Computed values

* clean strained-Si (001) surface (2×1, −3.0% in-plane strain), reaction Ga (second layer) + Si (top layer) → Ga (top layer) + Si (second layer) (direct exchange between the top two layers; the two bonded atoms swap places directly, with no adatom or vacancy to help), 2.22 nm² supercell: transition-state theory on RPBE//r²SCAN+rVV10 (remark: not checked against measurements; the reference surface relaxed to a lower form) log10 of the rate constant in s⁻¹ at 400 °C 8.5, log10 of the rate constant in s⁻¹ at 600 °C 9.6, log10 of the rate constant in s⁻¹ at 800 °C 10.3, log10 of the rate constant in s⁻¹ at 1000 °C 10.8
* clean (100) facet of the cubic polymorph of TaN (distorted structure), surface Ta atom (bonded to 4 N, and to P of the adsorbate; 0.7 Å below the adsorbate-free surface's top heavy atom; one of 2 alike) beside reacted PCl3 (split into P (on N and Ta) and 3 × Cl (on Ta)), surface coverage 0.65 nm⁻²: r²SCAN ΔSCF on r²SCAN+rVV10 geometries (remark: its lab check passed, but had no case like this; the thin slab distorts; the surface is metastable, as it has a lower form; the slab is probably too thin, so it may be 0.4 eV off; other products may be lower) Ta 4f7/2 core-level shift with respect to the substrate line -0.54 eV, Ta 4f7/2 XPS shift due to initial-state effects, measured from the substrate's own peak -0.66 eV, relaxation contribution to the Ta 4f7/2 chemical shift with respect to the substrate peak 0.12 eV
* wurtzite AlN (space group P63mc), Hf on Al's site next to interstitial H, charge +1, spin 1/2, about Cs symmetry, nucleus: H with 2 Al at 2.00 to 2.01 Å, 4 N at 2.04 to 2.29 Å and 1 Hf at 2.08 Å, part of the defect and with the most spin: HSE06 (remark: this charge is never the stable one) eigenvalue of A(¹H) closest to zero 1028 MHz, middle principal ¹H HFC value by magnitude 1029 MHz, ¹H HFC Azz (principal value of largest magnitude) 1041 MHz
* amorphous In-Zn oxide (In:Zn = 1:5), O atom (bonded to 4 Zn; 3.08 Å from the defect) at interstitial H (charge +1; as a hydroxyl; nearest metals Zn at 2.2 Å, Zn at 2.3 Å, Zn at 2.5 Å, Zn at 2.8 Å and Zn at 2.9 Å): r2SCAN (remark: not checked against measurements; a learned potential made the glass; without the cell's charged background, about 0.2 eV higher per unit of positive charge; with the core hole its sign may differ) O 1s binding energy shift without final-state effects, relative to the O average in the defect-free film -0.03 eV, initial-state contribution to the O 1s binding energy shift, referenced to the same atom with no defect present 0.14 eV
* gaseous AlCl3(PH3), name: trichloro(phosphine)aluminium: G0W0@ωB97X-D3(BJ)//ωB97X-D3(BJ) EB of occupied level 1 (numbered from the HOMO, degenerate levels grouped) 11.3 eV
* amorphous In-Ga-Zn oxide (In:Ga:Zn = 5:1:6), O atom (bonded to 3 In and 1 Zn; 2.98 Å from the defect) at an O vacancy with one H 3.3 Å away (charge -1; as H on metal; the missing O was bonded to 2 In and 2 Zn; the metals nearest to the vacant site are In at 1.6 Å, Zn at 1.8 Å, Zn at 2.0 Å, Zn at 2.3 Å and Zn at 3.6 Å): r2SCAN (remark: such values missed their lab check; a learned potential made the glass; it may ionize in a larger cell; metals trap two of the electrons, and in HSE06 such forms are almost never as stable as charge +1) oxygen-17 quadrupolar coupling C_Q 2.58 MHz, η (EFG) 0.20
* ordered Hf₀.₅Zr₀.₅O₂ (space group Pc, no. 7), nearest-neighbor Si_Hf–Oᵢ pair, polar orthorhombic phase, Hf and Zr in alternate (001) planes, charge -1, spin 1/2, about C1 symmetry, nucleus: O with 1 Si at 1.75 Å, 1 O at 1.98 Å and 2 Zr at 2.14 to 2.29 Å, part of the defect and with the most spin: r²SCAN on HSE06 geometries (remark: this charge is never the stable one) integrated spin magnetization in the atom's Voronoi volume 0.468 electrons
* InAs (space group F-43m), under a constant hydrostatic pressure of 4 GPa, in shear on (111) along [11-2], other stresses relaxed, stress and strain counted from the hydrostatic state: r2SCAN (remark: on a coarse k-mesh that may miss the band edges) band-gap energy at the highest point of the r2SCAN stress–strain curve 0.14 eV
* bare α-Al2O3(0001), Cl atom (bonded to Sn, and to Al of the surface) of intact adsorbed SnCl4, coverage 0.73 per nm²: r²SCAN+rVV10 (remark: partly dissociated, with a bond stretched by over 18%; at best metastable, as a reacted form is lower) interatomic distance between bonded Cl and Sn atoms 2.65 Å, chlorine–aluminum bond distance to the surface 2.23 Å, vertical position with respect to the top non-H surface atom prior to adsorption 2.5 Å
* cubic GaP, Os_Ga, spin state with total moment 1 μB for defect charge 0 and 2 μB for defect charge -1: DD-r²SCAN + one-dimensional multiphonon theory with HSE06 coupling (remark: the spin is unsure; from an extrapolated curve; other routes probably dominate; such values missed their lab check badly, and real capture can be far faster) direct multiphonon electron capture cross-section at 300 K, charge state 0 1.8e-22 cm²
* Cl transfer from adsorbed SiCl₂N(CH₃)₂ to the Ni/Si-terminated NiSi(010) surface (unit cell with b < a < c) to give SiClN(CH₃)₂* and Cl*: harmonic transition-state theory on rev-vdW-DF2 (remark: this method missed its lab check on barriers; the barrier may be too low, as DFT didn't follow the whole path) log10 k_fwd (s⁻¹) at 200 °C 10.2, log10 k_fwd (s⁻¹) at 300 °C 10.6, log10 k_fwd (s⁻¹) at 400 °C 10.9, lg(k_rev/s⁻¹) at 300 °C, site-normalised, unit coverages 3.2
* adsorbate-free Ir (111) facet, C atom (bonded to H, C and Co, and to Ir of the surface) of intact adsorbed dicobalt hexacarbonyl tert-butylacetylene, surface coverage 0.63 nm⁻²: RPBE ΔSCF on r²SCAN+rVV10 geometries (remark: not checked against measurements; partly dissociated, with a bond stretched by over 18%; at best metastable, as a reacted form is lower) core-level C 1s binding-energy shift (relative to C bonded to H, C and 2 Co in gaseous CCTBA, after adding the adsorbate-free surface's work function) -1.25 eV